With HSE06 hybrid DFT, we obtain for Au2 Rb1 S2 Tl1 [Amm2] a theoretical Eg (direct) of 1.89 eV, a theoretical energy gap including spin-orbit interaction of 1.68 eV and a theoretical SOC-corrected minimum direct gap of 1.70 eV.
Calculations on Cu1 F6 K2 Ni1 [P4/mmm] with HSE06 hybrid DFT yield a theoretical Eg (direct) of 3.08 eV.